amorphous Ga-Zn-O with Ga:Zn = 1:5, Ga atom (bonded to 4 O; 3.80 Å from the defect) at an O vacancy (charge 0; the missing O was bonded to 1 Ga and 3 Zn; nearest metals Ga at 1.6 Å, Zn at 1.7 Å, Zn at 2.6 Å, Zn at 2.8 Å and Ga at 3.2 Å) / r2SCAN meta-GGA (remark: not checked against measurements; a learned potential made the glass; with the core hole its sign may differ) / initial-state Ga 1s binding energy relative to the average for gallium in the defect-free film: 0.22 eV / initial-state ΔBE(Ga 1s) vs. the same atom without the defect: 0.06 eV
a-Ga2O3, Ga atom (bonded to 4 O; to 5 O without the defect; 2.05 Å from the defect) at an O vacancy (charge 0; the missing O was bonded to 3 Ga; nearest metals Ga at 1.6 Å, Ga at 1.8 Å, Ga at 2.1 Å, Ga at 3.1 Å and Ga at 3.3 Å) / r2SCAN meta-GGA (remark: not checked against measurements; a learned potential made the glass; with the core hole its sign may differ) / initial-state Ga 1s binding energy relative to the average for gallium in the defect-free film: 0.31 eV / initial-state ΔBE(Ga 1s) vs. the same atom without the defect: 0.52 eV
amorphous Ga-Zn-O with Ga:Zn = 5:1, Ga atom (bonded to 5 O; 3.85 Å from the defect) at an O vacancy with one H 2.4 Å away (charge -1; as H on metal; the missing O was bonded to 3 Ga; the metals nearest to the vacant site are Ga at 1.5 Å, Ga at 1.7 Å, Ga at 2.1 Å, Ga at 3.1 Å and Zn at 3.4 Å) / r2SCAN meta-GGA (remark: not checked against measurements; a learned potential made the glass; metals trap two of the electrons; without the cell's charged background, about 0.2 eV higher per unit of positive charge; with the core hole its sign may differ) / initial-state Ga 1s binding energy relative to the average for gallium in the defect-free film: -0.36 eV / initial-state ΔBE(Ga 1s) vs. the same atom without the defect: -0.13 eV
amorphous In-Ga oxide (In:Ga = 2:1), Ga atom (bonded to 5 O; 3.35 Å from the defect) at an O vacancy (charge +2; the missing O was bonded to 3 In; nearest metals In at 2.3 Å, In at 2.6 Å, Ga at 2.9 Å, In at 3.3 Å and Ga at 3.4 Å) / r2SCAN meta-GGA (remark: not checked against measurements; a learned potential made the glass; without the cell's charged background, about 0.2 eV higher per unit of positive charge; with the core hole its sign may differ) / initial-state Ga 1s binding energy relative to the average for gallium in the defect-free film: 0.13 eV / initial-state ΔBE(Ga 1s) vs. the same atom without the defect: 0.07 eV
amorphous In-Ga-O with In:Ga = 1:5, Ga atom (bonded to 4 O; 3.47 Å from the defect) at an O vacancy (charge 0; the missing O was bonded to 1 In and 2 Ga; nearest metals Ga at 1.4 Å, In at 1.7 Å, Ga at 2.6 Å, Ga at 3.5 Å and Ga at 3.5 Å) / r2SCAN meta-GGA (remark: not checked against measurements; a learned potential made the glass; includes a lasting rearrangement of the glass; with the core hole its sign may differ) / initial-state Ga 1s binding energy relative to the average for gallium in the defect-free film: -0.44 eV / initial-state ΔBE(Ga 1s) vs. the same atom without the defect: -0.27 eV
amorphous Ga-Zn oxide (Ga:Zn = 2:1), Ga atom (bonded to 4 O; 2.70 Å from the defect) at interstitial H (charge -1; as a hydroxyl; nearest metals Ga at 2.5 Å, Zn at 2.5 Å, Zn at 2.5 Å, Zn at 2.6 Å and Ga at 2.7 Å) / r2SCAN meta-GGA (remark: not checked against measurements; a learned potential made the glass; metals trap two of the electrons; includes a lasting rearrangement of the glass; without the cell's charged background, about 0.2 eV higher per unit of positive charge; with the core hole its sign may differ) / initial-state Ga 1s binding energy relative to the average for gallium in the defect-free film: -0.41 eV / initial-state ΔBE(Ga 1s) vs. the same atom without the defect: -0.02 eV
amorphous In-Ga-O with In:Ga = 1:1, Ga atom (bonded to 5 O; 3.17 Å from the defect) at interstitial H (charge -1; as H on metal; nearest metals Ga at 1.5 Å, In at 2.3 Å, Ga at 3.2 Å, In at 3.3 Å and Ga at 3.3 Å) / r2SCAN meta-GGA (remark: not checked against measurements; a learned potential made the glass; usually not the lowest form at this charge; without the cell's charged background, about 0.2 eV higher per unit of positive charge; with the core hole its sign may differ) / initial-state Ga 1s binding energy relative to the average for gallium in the defect-free film: 0.27 eV / initial-state ΔBE(Ga 1s) vs. the same atom without the defect: -0.17 eV
amorphous Ga-Zn-O with Ga:Zn = 1:1, Ga atom (neighbours O at 1.81, 1.82, 1.84 and 1.89 Å; nearest metal Zn at 3.03 Å), pristine structure from quench run 8 / r2SCAN meta-GGA (remark: not checked against measurements; a learned potential made the glass) / initial-state Ga 1s binding energy relative to the average for gallium in the defect-free film: 0.34 eV
amorphous In-Ga-O with In:Ga = 1:2, Ga atom (bonded to 4 O; 3.93 Å from the defect) at interstitial H (charge -1; as a hydroxyl; nearest metals Ga at 2.4 Å, Ga at 2.6 Å, In at 2.6 Å, Ga at 2.7 Å and In at 3.0 Å) / r2SCAN meta-GGA (remark: not checked against measurements; a learned potential made the glass; metals trap two of the electrons, and in HSE06 such forms are almost never as stable as charge +1; without the cell's charged background, about 0.2 eV higher per unit of positive charge; with the core hole its sign may differ) / initial-state Ga 1s binding energy relative to the average for gallium in the defect-free film: 0.19 eV / initial-state ΔBE(Ga 1s) vs. the same atom without the defect: 0.09 eV
a-In–Ga–Zn–O with cation ratio In:Ga:Zn = 4:1:1, Ga atom (bonded to 4 O; 2.44 Å from the defect) at an O vacancy with one H 4.0 Å away (charge -1; as H on metal; the missing O was bonded to 4 In; the metals nearest to the vacant site are In at 1.7 Å, In at 1.9 Å, In at 2.0 Å, Zn at 3.7 Å and Ga at 3.8 Å) / r2SCAN meta-GGA (remark: not checked against measurements; a learned potential made the glass; metals trap two of the electrons, and in HSE06 such forms are almost never as stable as charge +1; without the cell's charged background, about 0.2 eV higher per unit of positive charge; with the core hole its sign may differ) / initial-state Ga 1s binding energy relative to the average for gallium in the defect-free film: -0.06 eV / initial-state ΔBE(Ga 1s) vs. the same atom without the defect: 0.08 eV
amorphous In-Ga-Zn oxide (In:Ga:Zn = 1:3:2), Ga atom (bonded to 4 O; 3.55 Å from the defect) at interstitial H (charge -1; as a hydroxyl; nearest metals Zn at 2.4 Å, Zn at 2.4 Å, Zn at 2.4 Å, Ga at 2.6 Å and In at 2.7 Å) / r2SCAN meta-GGA (remark: not checked against measurements; a learned potential made the glass; metals trap two of the electrons, and in HSE06 such forms are almost never as stable as charge +1; includes a lasting rearrangement of the glass; without the cell's charged background, about 0.2 eV higher per unit of positive charge; with the core hole its sign may differ) / initial-state Ga 1s binding energy relative to the average for gallium in the defect-free film: -0.27 eV / initial-state ΔBE(Ga 1s) vs. the same atom without the defect: -0.28 eV
a-In–Ga–Zn–O with cation ratio In:Ga:Zn = 2:1:3, Ga atom (bonded to 4 O; 3.85 Å from the defect) at an O vacancy (charge 0; the missing O was bonded to 2 In and 1 Zn; nearest metals In at 2.0 Å, Zn at 2.3 Å, In at 2.6 Å, Zn at 2.6 Å and In at 3.0 Å) / r2SCAN meta-GGA (remark: not checked against measurements; a learned potential made the glass; it may ionize in a larger cell; with the core hole its sign may differ) / initial-state Ga 1s binding energy relative to the average for gallium in the defect-free film: -0.06 eV / initial-state ΔBE(Ga 1s) vs. the same atom without the defect: -0.10 eV
a-In–Ga–Zn–O with cation ratio In:Ga:Zn = 1:3:6, Ga atom (bonded to 4 O; 2.67 Å from the defect) at interstitial H (charge -1; as H on metal; nearest metals Zn at 1.6 Å, In at 2.2 Å, Zn at 2.6 Å, Ga at 2.7 Å and Ga at 3.1 Å) / r2SCAN meta-GGA (remark: not checked against measurements; a learned potential made the glass; usually not the lowest form at this charge; includes a lasting rearrangement of the glass; without the cell's charged background, about 0.2 eV higher per unit of positive charge; with the core hole its sign may differ) / initial-state Ga 1s binding energy relative to the average for gallium in the defect-free film: -0.03 eV / initial-state ΔBE(Ga 1s) vs. the same atom without the defect: 0.06 eV
a-In–Ga–Zn–O with cation ratio In:Ga:Zn = 2:1:2, Ga atom (bonded to 4 O; 3.63 Å from the defect) at an O vacancy (charge +2; the missing O was bonded to 1 In, 1 Ga and 1 Zn; nearest metals Zn at 2.7 Å, Zn at 2.7 Å, Ga at 2.8 Å, In at 3.1 Å and Ga at 3.6 Å) / r2SCAN meta-GGA (remark: not checked against measurements; a learned potential made the glass; includes a lasting rearrangement of the glass; without the cell's charged background, about 0.2 eV higher per unit of positive charge; with the core hole its sign may differ) / initial-state Ga 1s binding energy relative to the average for gallium in the defect-free film: 0.10 eV / initial-state ΔBE(Ga 1s) vs. the same atom without the defect: 0.01 eV
a-In–Ga–Zn–O with cation ratio In:Ga:Zn = 1:1:4, Ga atom (bonded to 4 O; 2.89 Å from the defect) at interstitial H (charge +1; as a hydroxyl; nearest metals Zn at 2.4 Å, Zn at 2.4 Å, Zn at 2.5 Å, Zn at 2.7 Å and In at 2.7 Å) / r2SCAN meta-GGA (remark: not checked against measurements; a learned potential made the glass; without the cell's charged background, about 0.2 eV higher per unit of positive charge; with the core hole its sign may differ) / initial-state Ga 1s binding energy relative to the average for gallium in the defect-free film: 0.56 eV / initial-state ΔBE(Ga 1s) vs. the same atom without the defect: 0.40 eV
a-In–Ga–Zn–O with cation ratio In:Ga:Zn = 2:3:1, Ga atom (bonded to 4 O; to 5 O without the defect; 2.13 Å from the defect) at interstitial H (charge -1; as a hydroxyl; nearest metals Ga at 2.1 Å, Ga at 2.3 Å, In at 2.4 Å, Zn at 2.7 Å and Zn at 3.2 Å) / r2SCAN meta-GGA (remark: not checked against measurements; a learned potential made the glass; the structure isn't a minimum in HSE06; metals trap two of the electrons, and in HSE06 such forms are almost never as stable as charge +1; without the cell's charged background, about 0.2 eV higher per unit of positive charge; with the core hole its sign may differ) / initial-state Ga 1s binding energy relative to the average for gallium in the defect-free film: 0.38 eV / initial-state ΔBE(Ga 1s) vs. the same atom without the defect: 0.12 eV
a-In–Ga–Zn–O with cation ratio In:Ga:Zn = 1:4:1, Ga atom (bonded to 5 O; to 4 O without the defect; 2.92 Å from the defect) at an O vacancy (charge +2; the missing O was bonded to 3 Ga; nearest metals Ga at 2.4 Å, Ga at 2.7 Å, Ga at 2.9 Å, Ga at 3.3 Å and Ga at 3.5 Å) / r2SCAN meta-GGA (remark: not checked against measurements; a learned potential made the glass; without the cell's charged background, about 0.2 eV higher per unit of positive charge; with the core hole its sign may differ) / initial-state Ga 1s binding energy relative to the average for gallium in the defect-free film: 0.12 eV / initial-state ΔBE(Ga 1s) vs. the same atom without the defect: 0.06 eV
a-In–Ga–Zn–O with cation ratio In:Ga:Zn = 1:2:1, Ga atom (bonded to 4 O; 3.78 Å from the defect) at an O vacancy (charge 0; the missing O was bonded to 2 In, 1 Ga and 1 Zn; nearest metals Zn at 1.7 Å, In at 2.1 Å, In at 2.1 Å, Ga at 2.5 Å and In at 3.3 Å) / r2SCAN meta-GGA (remark: not checked against measurements; a learned potential made the glass; with the core hole its sign may differ) / initial-state Ga 1s binding energy relative to the average for gallium in the defect-free film: -0.47 eV / initial-state ΔBE(Ga 1s) vs. the same atom without the defect: -0.27 eV